{"compound": "Ga2MnPdRh2Ti2", "space_group": "P-4m2, tetragonal", "method": "PBEsol", "bulk modulus K [GPa]": 208}
{"compound": "vanadium chromium gallium oxide (VCr2GaO6)", "space_group": "R3, rhombohedral", "method": "CHGNet 0.3.0 (machine-learned potential)", "remark": "not the ground state", "bulk modulus K [GPa]": 156}
{"compound": "U2NiAgSn2 intermetallic", "space_group": "P-6m2, hexagonal", "method": "PET-OMat-S (machine-learned potential)", "bulk modulus K [GPa]": 93}
{"compound": "Mg2GdCu intermetallic", "space_group": "I4/mmm, tetragonal", "system": "at the lattice parameters of Mg2GdAg", "method": "r2SCAN", "bulk modulus K [GPa]": 38}
{"compound": "TiFe2Ga5 intermetallic", "space_group": "I4/mmm, tetragonal", "method": "PET-OMat-S (machine-learned potential)", "bulk modulus K [GPa]": 105}
{"compound": "BaTiV2O8", "space_group": "P-3m1", "method": "PBEsol", "bulk modulus K [GPa]": 76}
{"compound": "Sr3Ca3Zn2 intermetallic", "space_group": "Pmm2, orthorhombic", "method": "PET-OMat-S (machine-learned potential)", "bulk modulus K [GPa]": 18}
{"compound": "bismuth tantalum sulfide (BiTaS4)", "space_group": "P2/m, monoclinic", "method": "HSE06+D3(BJ)", "bulk modulus K [GPa]": 44}
{"compound": "C2GaInLu2O2", "space_group": "P3m1, trigonal", "method": "PBEsol", "bulk modulus K [GPa]": 152}
{"compound": "Br2ClCs3", "space_group": "P-3m1, trigonal", "method": "r2SCAN", "bulk modulus K [GPa]": 13}
{"compound": "hexagonal B2Nb", "method": "MACE-MPA-0 (machine-learned potential)", "bulk modulus K [GPa]": 269}
{"compound": "As4B3Bi2Ga3", "space_group": "P3m1, trigonal", "method": "PET-MAD-S 1.6 (machine-learned potential)", "bulk modulus K [GPa]": 77}
{"compound": "VCuIn2", "space_group": "P4/mmm", "method": "PET-OMat-S (machine-learned potential)", "bulk modulus K [GPa]": 95}
{"compound": "barium manganese tungsten oxide (Ba2MnWO6)", "space_group": "I4/mmm, tetragonal", "method": "PBEsol", "remark": "not the ground state", "bulk modulus K [GPa]": 113}
{"compound": "Rb3CoH6", "space_group": "Fm-3m", "method": "PET-OMat-S (machine-learned potential)", "bulk modulus K [GPa]": 22}
{"compound": "magnesium indium tin oxide (MgIn2SnO6)", "space_group": "P-6m2, hexagonal", "method": "MACE-MPA-0 (machine-learned potential)", "bulk modulus K [GPa]": 138}
{"compound": "calcium lanthanum nickel silicide (CaLaNi2Si4)", "space_group": "Amm2, orthorhombic", "method": "PBEsol", "bulk modulus K [GPa]": 110}
{"compound": "CGe7", "space_group": "P-43m, cubic", "method": "LDA", "bulk modulus K [GPa]": 89}
{"compound": "CuZr2Sb3", "space_group": "P-4m2", "method": "PET-OMAD-S (machine-learned potential)", "bulk modulus K [GPa]": 94}
{"compound": "WFeCo6", "space_group": "I4/mmm", "system": "on the lattice of WFeIr6", "method": "MACE-MPA-0 (machine-learned potential)", "bulk modulus K [GPa]": 68}
{"compound": "Ba6CdAu intermetallic", "space_group": "I4/mmm, tetragonal", "method": "PET-MAD-S 1.6 (machine-learned potential)", "bulk modulus K [GPa]": 13}
{"compound": "half-Heusler BiNiTb", "method": "PBEsol", "bulk modulus K [GPa]": 87}
{"compound": "antifluorite Li2Te", "space_group": "Fm-3m", "method": "PBEsol", "bulk modulus K [GPa]": 27}
{"compound": "Ag12In3Sn", "space_group": "P4/mmm", "method": "PET-OMat-S (machine-learned potential)", "bulk modulus K [GPa]": 75}
{"compound": "In2Ir2MgNiTi3", "space_group": "Amm2, orthorhombic", "method": "PBEsol", "bulk modulus K [GPa]": 152}
{"compound": "zinc cobalt oxide (ZnCoO2)", "space_group": "Pmmm, orthorhombic", "method": "PET-OMat-S (machine-learned potential)", "remark": "doubtful", "bulk modulus K [GPa]": 163}
{"compound": "Tl2MnGeTe4", "space_group": "I-42m", "method": "MACE-MPA-0 (machine-learned potential)", "bulk modulus K [GPa]": 21}
{"compound": "PbAgTeF", "space_group": "P4/nmm", "method": "r2SCAN", "bulk modulus K [GPa]": 56}
{"compound": "MnCo4Fe4 intermetallic", "space_group": "I4/mmm, tetragonal", "method": "MACE-MPA-0 (machine-learned potential)", "bulk modulus K [GPa]": 126}
{"compound": "Fe5PtPdNi intermetallic", "space_group": "Amm2, orthorhombic", "method": "MACE-MPA-0 (machine-learned potential)", "bulk modulus K [GPa]": 164}
{"compound": "TiGa7 intermetallic", "space_group": "Fm-3m, cubic", "method": "SevenNet-l3i5 (machine-learned potential)", "bulk modulus K [GPa]": 74}
{"compound": "chromium cadmium carbide (Cr2CdC)", "space_group": "R3m, rhombohedral", "system": "at the lattice parameters of Cr2AlC", "method": "MACE-MPA-0 (machine-learned potential)", "bulk modulus K [GPa]": 309}